First-principles data

* orthorhombic NiCdLa₄O₄ in Cmmm: r²SCAN formation energy -2.4 eV/atom